Calculated properties

Ga2InTi6 (P4_2/mnm) | DFT (r2SCAN) | average Ti Bader charge: 0.60 e | average In Bader charge: -0.92 e | average Ga Bader charge: -1.30 e
In2MgY4 (R-3m) | DFT (r2SCAN) | average Y Bader charge: 1.28 e | average Mg Bader charge: 0.51 e | average In Bader charge: -2.82 e
Hf5Sc (Cm) | DFT (r2SCAN) | average Sc Bader charge: 1.20 e | average Hf Bader charge: -0.24 e
Br6CeCsIn2 (R3) | r2SCAN+U | average Cs Bader charge: 0.87 e | average Ce Bader charge: 1.99 e | average In Bader charge: 0.75 e | average Br Bader charge: -0.73 e
Mo2NbW (P4/mmm) | DFT (r2SCAN) | average Nb Bader charge: 0.72 e | average W Bader charge: -0.27 e | average Mo Bader charge: -0.23 e
CuIn2Ti (P4/mmm) | DFT (r2SCAN) | average Ti Bader charge: 1.14 e | average Cu Bader charge: -0.46 e | average In Bader charge: -0.34 e
Cs3Br2Cl (Immm) | r2SCAN+rVV10 | average Cs Bader charge: 0.84 e | average Br Bader charge: -0.83 e | average Cl Bader charge: -0.86 e
Fe4Sb12Y (Im-3) | DFT (r2SCAN) | average Y Bader charge: 1.67 e | average Fe Bader charge: -0.03 e | average Sb Bader charge: -0.13 e
AlCa3Ge2 (Pnma) | DFT (r2SCAN) | average Ca Bader charge: 1.34 e | average Al Bader charge: 0.71 e | average Ge Bader charge: -2.36 e
Ga3RhY2 (P6_3/mmc) | DFT (r2SCAN) | average Y Bader charge: 1.50 e | average Rh Bader charge: -1.37 e | average Ga Bader charge: -0.55 e
Ca4H6O (P4_2/nmc) | DFT (r2SCAN) | average Ca Bader charge: 1.51 e | average O Bader charge: -1.49 e | average H Bader charge: -0.76 e
As2KNaPb2 (P3m1) | r2SCAN+rVV10 | average K Bader charge: 0.74 e | average Na Bader charge: 0.83 e | average Pb Bader charge: 0.20 e | average As Bader charge: -0.99 e
ClFrO4 (Pnma) | DFT (r2SCAN) | average Fr Bader charge: 0.96 e | average Cl Bader charge: 3.32 e | average O Bader charge: -1.07 e
CdCs3I8Rb3 (R-3m) | r2SCAN+rVV10 | average Cs Bader charge: 0.82 e | average Rb Bader charge: 0.83 e | average Cd Bader charge: 0.94 e | average I Bader charge: -0.74 e
KMgVBr6 (C2/c) | r2SCAN+U+rVV10 | average K Bader charge: 0.86 e | average Mg Bader charge: 1.71 e | average V Bader charge: 1.66 e | average Br Bader charge: -0.70 e
Sr6Ge2N (P21/c) | DFT (r2SCAN) | average Sr Bader charge: 1.25 e | average Ge Bader charge: -2.51 e | average N Bader charge: -2.02 e
BiOsSe (P2_1/c) | DFT (r2SCAN) | average Bi Bader charge: 0.47 e | average Os Bader charge: -0.08 e | average Se Bader charge: -0.38 e
Cu8Ga2Mn (C2/m) | DFT (r2SCAN) | average Mn Bader charge: 0.70 e | average Cu Bader charge: -0.14 e | average Ga Bader charge: 0.19 e
AgBa4GaS6 (P2_1/c) | r2SCAN+rVV10 | average Ag Bader charge: 0.29 e | average Ba Bader charge: 1.47 e | average Ga Bader charge: 1.25 e | average S Bader charge: -1.24 e
CsKS2SeSn (C2/m) | r2SCAN+rVV10 | average Cs Bader charge: 0.81 e | average K Bader charge: 0.83 e | average Sn Bader charge: 1.46 e | average Se Bader charge: -0.99 e | average S Bader charge: -1.06 e
AlCuEr (P-62m) | DFT (r2SCAN) | average Er Bader charge: 1.47 e | average Cu Bader charge: -1.84 e | average Al Bader charge: 0.37 e
Co4Nd3Sn13 (Pm-3n) | DFT (r2SCAN) | average Nd Bader charge: 1.45 e | average Co Bader charge: -0.55 e | average Sn Bader charge: -0.16 e
Se3SrTe (Pnma) | r2SCAN+rVV10 | average Sr Bader charge: 1.57 e | average Te Bader charge: 0.79 e | average Se Bader charge: -0.79 e
Fe3Rh2Ir4 (C2/m) | DFT (r2SCAN) | average Fe Bader charge: 0.73 e | average Rh Bader charge: -0.15 e | average Ir Bader charge: -0.47 e